Simulation summary

Q: What does DFT (PBEsol) give for Mo₂Si₂C (space group P6₃/mmc) (remark: without LO-TO splitting)?
A: The highest-frequency Γ mode without LO–TO splitting is 617 cm^-1.

Q: What does EAM (force field) give for L1₂-ordered Pt₃Ag (-1.6% uniaxial strain parallel to [001]) (remark: without LO-TO splitting)?
A: The highest-frequency Γ mode without LO–TO splitting is 190 cm^-1.

Task: estimate the HISS result for NiCuTe (space group P4/nmm) (remark: without LO-TO splitting).
Answer: highest-frequency Γ mode without LO–TO splitting 214 cm^-1

Task: estimate the PET-OMat-S (machine-learned potential) result for AuAgIn₂O₄ (space group P-6m2) (pressurized to 4 GPa) (remark: without LO-TO splitting).
Answer: highest-frequency Γ mode without LO–TO splitting 639 cm^-1

Q: What does HSE06 hybrid DFT give for MnAl (space group Pm-3m) (+1% biaxial strain in the (111) plane) (remark: without LO-TO splitting)?
A: The highest-frequency Γ mode without LO–TO splitting is 285 cm^-1.

Task: estimate the HSEsol result for Sc₆YInO₁₂ (space group R-3) (in the Sc₆YGaO₁₂ lattice) (remark: without LO-TO splitting).
Answer: highest-frequency Γ mode without LO–TO splitting 710 cm^-1

Q: What does EAM (force field) give for MoNi₂ (space group Immm) (in the MoPt₂ lattice) (remark: without LO-TO splitting)?
A: The highest-frequency Γ mode without LO–TO splitting is 147 cm^-1.

Q: What does DFT (PBEsol) give for Sn₃Se₂Te (space group P2₁/m) (remark: without LO-TO splitting)?
A: The highest-frequency Γ mode without LO–TO splitting is 149 cm^-1.

Q: What does r2SCAN meta-GGA give for RhPt2Sn (space group P4/mmm) (remark: without LO-TO splitting)?
A: The highest-frequency Γ mode without LO–TO splitting is 200 cm^-1.

Task: estimate the r2SCAN meta-GGA result for TaTiC₂ (space group Pmmn) (remark: without LO-TO splitting).
Answer: highest-frequency Γ mode without LO–TO splitting 661 cm^-1

Q: What does r2SCAN meta-GGA give for Sn₂GeSi (space group C2) (+2.4% uniaxial strain parallel to [100]) (remark: without LO-TO splitting)?
A: The highest-frequency Γ mode without LO–TO splitting is 420 cm^-1.

Task: estimate the DFT (PBEsol) result for SrGa₃ (space group R-3m) (remark: without LO-TO splitting).
Answer: highest-frequency Γ mode without LO–TO splitting 193 cm^-1

Task: estimate the HSE06 hybrid DFT result for Hf₂Si (space group I4/mcm) (+2% uniaxial strain parallel to [110]) (remark: without LO-TO splitting).
Answer: highest-frequency Γ mode without LO–TO splitting 343 cm^-1

Task: estimate the SevenNet-l3i5 (machine-learned potential) result for Cr2InB2 (space group Cmmm) (+1.5% uniaxial strain along [010]) (remark: without LO-TO splitting).
Answer: highest-frequency Γ mode without LO–TO splitting 963 cm^-1

Q: What does HSE06 hybrid DFT give for Mg₂Sc₂Ni (space group I4/mmm) (under biaxial strain of +1% in the (001) plane) (remark: without LO-TO splitting)?
A: The highest-frequency Γ mode without LO–TO splitting is 282 cm^-1.

Task: estimate the PET-OMat-S (machine-learned potential) result for Ga4P2AsSb (space group P3m1) (on the lattice of Al4P2AsSb) (remark: without LO-TO splitting).
Answer: highest-frequency Γ mode without LO–TO splitting 340 cm^-1